Computed values

Formula  Space group  Case  Theory  Remark  Result
wurtzite GaN  No. 186  Na_Ga, charge +1, C3v symmetry, local vibrational mode: the 2nd highest of 3, mostly of atoms other than the defect's Na, in a phonon gap  RPBE at r²SCAN's lattice  its lab check passed, but had no case like this; the ground state's spin is unsure  harmonic wavenumber 466 cm-1
reaction Hf(cyclo[CCHCHCHCH])(NH)* → Hf(NH)* + cyclo[CCHCHCHCH]* on Hf/N-terminated HfN(100)  -  -  r²SCAN+rVV10//rev-vdW-DF2  this method puts whole depositions too far uphill  reaction energy (each species adsorbed separately) 1.47 eV
ZrN  No. 225  in biaxial tension in (110), equal strains in the plane, free along its normal  DFT (r2SCAN)  not checked against measurements; approximate; only a few wavevectors were tested  true stress at the first instability (by a soft phonon) 36.2 GPa; engineering biaxial strain at the first instability 9.8 %
dissociation of adsorbed AlCl2F into AlCl2* and F* on Al-terminated Ni2Al3(10-11)  -  -  r²SCAN+rVV10//rev-vdW-DF2  this method puts whole depositions too far uphill  reaction energy (each species adsorbed separately) 0.46 eV
initially bare NbN(100), after replacing 5.2 N per nm² by 3 Cl each  -  removal of one surface atom as NbCl(g), 0.78 nm² cell  r²SCAN+rVV10  not checked against measurements; a rebuilt layer, which a real surface needn't reach; an upper bound; the slab may be too thin  removal energy (at the easiest site found, with any ligands taken from the surface) 5.08 eV
β-SiC  -  In_C, charge +1, 2 unpaired electrons, no free-carrier scattering  PBEsol (partly with r²SCAN force constants) + T-matrix and Boltzmann transport  the same calculation in r2SCAN missed its lab check on dopants that give free carriers; the defect's scattering is probably a little low; leaves out scattering by the defect's spin or reorientation; may not be converged in the phonon mesh; rough, as its electronic state depends on the k-points  threshold defect concentration (lowering the lattice thermal conductivity at 300 K by 10%) 1.5e+18 cm⁻³; threshold defect concentration (lowering the lattice thermal conductivity at 300 K by 50%) 2.5e+19 cm⁻³
orthorhombic HfO2 (Pbcn, nonpolar) doped with 3.12 cation% Sc and 1.56 anion% H  -  stress-free, one quasi-random Hf31ScO63H cell  r²SCAN+rVV10  not checked against measurements  energy relative to the polar Pca21 phase 73.2 meV per formula unit
amorphous ternary oxide containing indium and gallium in a mole ratio of 1 to 5  -  O atom (bonded to 1 In and 2 Ga; 3.99 Å from the defect) at interstitial H (charge -1; as a hydroxyl; nearest metals Ga at 2.6 Å, Ga at 2.7 Å, Ga at 2.8 Å, Ga at 2.9 Å and Ga at 3.0 Å)  DFT (r2SCAN)  not checked against measurements; a learned potential made the glass; metals trap two of the electrons, and in HSE06 such forms are almost never as stable as charge +1; includes a lasting rearrangement of the glass; without the cell's charged background, about 0.2 eV higher per unit of positive charge; with the core hole its sign may differ  initial-state O 1s binding-energy shift (relative to its element's mean in the defect-free film) -0.05 eV; initial-state O 1s binding-energy shift (relative to the same atom without the defect) -0.13 eV
a-InGaZnO4 (cooling rate 3 K/ps)  -  O atom (bonded to 2 In, 1 Ga and 1 Zn; to 2 In and 1 Ga without the defect; 3.23 Å from the defect) at an O vacancy (charge +2; the missing O was bonded to 2 In and 1 Ga; nearest metals In at 2.0 Å, Ga at 2.1 Å, Ga at 2.5 Å, In at 2.7 Å and Ga at 3.3 Å)  HSE06 on r²SCAN geometries  such values missed their lab check; a learned potential made the glass  quadrupole coupling C_Q of ¹⁷O -2.58 MHz
alpha-AlF3 (01-12) slab with one surplus AlF3 formula unit on the surface  -  ligand transfer F* + Hhfac → hfac* + HF, which hands hfac to the added Al atom (originally bonded to 5 F), 1.92 nm² cell  HSE06-D3(BJ)//r²SCAN+rVV10  r2SCAN+rVV10 missed its lab check on barriers; a higher saddle may lie on the way; a lower path may exist; the barrier may be largely the molecule's release from another site  activation barrier (from the adsorbed state) 2.21 eV; transition-state energy (relative to the separated reactants) 0.62 eV; reverse barrier (from the adsorbed products) 0.11 eV
otherwise clean AlAs(110)  -  reaction AsH2* → AsH* + H* (decomposition of an adsorbed fragment; the group's H moves to a surface As atom that is three or more bonds from its site) at two bonded surface atoms (Al-AsH2 and As-H), 1.36 nm² cell  transition-state theory on HSE06-D3(BJ)//r²SCAN+rVV10  r2SCAN+rVV10 missed its lab check on barriers; a lower path may exist  log10 of the rate constant of crossing the barrier in s⁻¹ (400 °C) 2.0; log10 of the rate constant of crossing the barrier in s⁻¹ (550 °C) 3.9; log10 of the rate constant of crossing the barrier in s⁻¹ (700 °C) 5.2
gaseous SnMe2Br  -  name: bromodimethyltin  G0W0@ωB97X-D3(BJ)//ωB97X-D3(BJ)  not checked against measurements  binding energy of occupied level 13 (counted from the highest, with levels of like energy grouped) 22.5 eV; binding energy of occupied level 14 (counted from the highest, with levels of like energy grouped) 23.3 eV
Si2CN4  No. 41  P_i  r²SCAN with HSE06 band edges  a lower state may be missing; a further charge may be stable  highest stable charge 3 e
wurtzite-structure ZnO with 8.33% of its cation sites occupied by Cd  -  (0001) film at +2% biaxial strain, one quasi-random Zn44Cd4O48 cell  HSE06 on r²SCAN+rVV10 geometries  this method missed its lab check  calculated band gap (counting any defect levels) 2.37 eV
wurtzite AlN  -  (H_i + Sc_Al) complex, net spin 1 μB at charge 0 and 0 μB at charge -1  HISS  one charge is never the lowest (negative U); such values missed their lab check  relaxation energy (charge 0, from the geometry of charge -1) 1.20 eV; Huang Rhys factor (charge 0, from the geometry of charge -1) 18; effective phonon energy (charge 0, along the 0/-1 configuration coordinate) 63 meV; relaxation energy (charge -1, from the geometry of charge 0) 1.49 eV; Huang Rhys factor (charge -1, from the geometry of charge 0) 20; effective phonon energy (charge -1, along the 0/-1 configuration coordinate) 72 meV
initially bare amorphous HfO2, after adsorbing 5.0 HBr per nm²  -  reaction HBr(g) → HBr(surface, split or whole), 1.20 nm² cell  HSE06//r²SCAN+rVV10  not checked against measurements; a rebuilt layer, which a real surface needn't reach; one patch of a glass that a learned potential made  mean reaction energy (from zero up to this coverage) -1.40 eV; mean reaction energy (from 2.5 per nm² up to this coverage) -0.99 eV
amorphous ternary oxide containing gallium and zinc in a mole ratio of 1 to 5  -  O atom (bonded to 1 Ga and 3 Zn; 2.61 Å from the defect) at an O vacancy (charge +2; the missing O was bonded to 5 Zn; nearest metals Zn at 2.3 Å, Zn at 2.3 Å, Zn at 2.4 Å, Zn at 2.6 Å and Zn at 2.7 Å)  DFT (r2SCAN)  such values missed their lab check; a learned potential made the glass; includes a lasting rearrangement of the glass  quadrupole coupling C_Q of ¹⁷O -2.72 MHz; field-gradient asymmetry η 0.70
amorphous Ga-Zn oxide (Ga:Zn = 2:1)  -  O atom (bonded to 2 Ga; 1.63 Å from the defect) at interstitial H (charge -1; as a hydroxyl; nearest metals Zn at 2.3 Å, Ga at 2.4 Å, Ga at 2.5 Å, Zn at 2.6 Å and Ga at 3.3 Å)  DFT (r2SCAN)  not checked against measurements; a learned potential made the glass; it may ionize in a larger cell; metals trap two of the electrons; without the cell's charged background, about 0.2 eV higher per unit of positive charge; with the core hole its sign may differ  initial-state O 1s binding-energy shift (relative to its element's mean in the defect-free film) -0.60 eV; initial-state O 1s binding-energy shift (relative to the same atom without the defect) 0.06 eV
polar Pca2₁ phase of Hf0.5Zr0.5O2 with 3.12 cat.% Mg and 3.12 cat.% W  -  stress-free, one quasi-random Hf15Zr15MgWO64 cell, uniform polarization reversal with oxygen crossing the cation planes, through Pbcm  DFT (LDA)  not checked against measurements  switching barrier 145.6 meV per formula unit; energy of the reversed state relative to the start, with the dopants left in place 0.0 meV per formula unit; spontaneous polarization (half the charge switched along c) 67.7 μC/cm²
F-43m SiGe containing 3.7×10²⁰ cm⁻³ of S_Si defects (1.56% of Si sites)  -  ordered alloy, periodic array of neutral dopants, at the undoped r2SCAN lattice, site symmetry -43m, no spin-orbit coupling  HSE06 on r²SCAN geometries  not checked against measurements; another form is close in energy, and other methods may prefer it; its carriers are neither clearly free nor bound; the conduction band edge is ill-defined  shift on doping of the lowest level into which the conduction band edge splits -0.322 eV; spectral weight of the lowest level into which the conduction band edge splits 23 %; shift on doping of the second-lowest level into which the conduction band edge splits 0.021 eV; spectral weight of the second-lowest level into which the conduction band edge splits 54 %; shift on doping of the third-lowest level into which the conduction band edge splits 0.144 eV; spectral weight of the third-lowest level into which the conduction band edge splits 22 %
bilayer of WSiGeN4 (N-Si-N-W-N-Ge-N from the bottom) on WSi2N4 in AbBcBbA BaAcAaB stacking  -  sites lettered from the bottom, anions in capitals, strained to a common lattice  HSE06 on r²SCAN+rVV10 geometries  not checked against measurements  valence band maximum relative to the vacuum above (at Γ) -5.958 eV; share of the valence band maximum on layer 1 from the bottom 34 %; share of the valence band maximum on layer 2 from the bottom 66 %; conduction band minimum relative to the vacuum above (at K) -3.534 eV; share of the conduction band minimum on layer 1 from the bottom 0.00 %; share of the conduction band minimum on layer 2 from the bottom 100 %
TaSi2  No. 180  dissolved Ir, rich limits set by the pure elements or spontaneous vacancies, ignoring other compounds  optB86b-vdW on r²SCAN geometries  the same calculation in r2SCAN missed its lab check; this route is in doubt  equilibrium activation energy of diffusion by Ta vacancies, from its most stable site (Ta-rich) 9.47 eV; equilibrium activation energy of diffusion by Ta vacancies, from its most stable site (Si-rich) 7.02 eV
intragranular diffusion of Cu in bulk Ru  -  -  DFT (r2SCAN)  this method missed its lab check  energy of the substitutional Cu above the most stable state of Cu there 0.00 eV; energy of the pair of substitutional Cu and a vacancy on Ru sites above the most stable state of Cu there 2.62 eV
bare Ir(111)  -  ordered monolayer of the alkyne C12H5F17 (R-C≡CH → RCC* + ½ H2, R = 1H,1H,2H,2H-perfluorodecyl), 2.62 molecules per nm², 1 per cell  BEEF-vdW on rev-vdW-DF2 geometries  not checked against measurements; a thicker slab probably binds a little more strongly  reaction energy per molecule (from the uncoated surface and the gas, negative if favourable) -2.16 eV